First-principles data

compound; space group; system; functional; average DOS within approximately ±0.2 eV of the Fermi level [states/eV per atom]
TaNbPdSe6; Cm; -; HSEsol; 0.125
rhombohedral Ta4C3P; R-3m; cell parameters taken from Zr4C3P; r2SCAN+SOC; 0.412
LuNb2Al4; I4/mmm; -; optB88-vdW; 0.491
rhombohedral La3Se4; R-3m; -; DFT-LDA; 0.303